AgCo4Ir [P3m1]; TPSS; net spin moment: 1.17 μB per atom
Ba3NbFe2S9 [P-3m1], at 2 GPa; HSE06; net spin moment: 0.65 μB per atom
1T-VSe2, at 0.5 GPa; LDA+SOC; net spin moment: 0.00 μB per atom
GdY3Lu4O12 [Pm]; r²SCAN; net spin moment: 0.35 μB per atom
GaAl3Mn3YO12 [R-3], spins up-up-down; SCAN+rVV10; net spin moment: 0.20 μB per atom
Al2Fe5Cr [I4/mmm]; r²SCAN (remark: doubtful: it relaxed to a cell whose proportions differ from the given one's by over 8%); net spin moment: 1.52 μB per atom
Nb2CoLaO7Br [P4/mmm]; AM05; net spin moment: 0.25 μB per atom
CrAsS4, two-dimensional structure; r²SCAN; net spin moment: 0.36 μB per atom
Sn6Ru5Co [C2/m]; TM (remark: doubtful); net spin moment: 0.29 μB per atom
Fe2Cu2TeO6 [C2/m]; r²SCAN; net spin moment: 0.73 μB per atom
Mn2S3 [R-3c], -1.5% biaxial strain in the (0001) plane; v2-sregTM; net spin moment: 0.00 μB per atom
Ni2CoFe [Pmm2], +2.25% shear strain between [001] and [100]; vdW-DF-C09; net spin moment: 1.36 μB per atom
FeIr3 [I4/mmm]; PBEsol; net spin moment: 0.64 μB per atom
VAg8 [I4/mmm]; r²SCAN; net spin moment: 0.40 μB per atom
CdCo3Ca2 [R-3m]; r2SCAN+rVV10; net spin moment: 0.63 μB per atom
SnFe2Cu6S8 [P-4m2], +3% biaxial strain in the (001) plane; PBEsol (remark: not the ground state); net spin moment: 0.29 μB per atom